DFT results

formula; symmetry; functional; real relative permittivity (n² − k²) at 633 nm; dielectric loss factor ε″ at 633 nm wavelength
monoclinic SrIrGa; C2/m; DFT-r2SCAN; 4.9; 14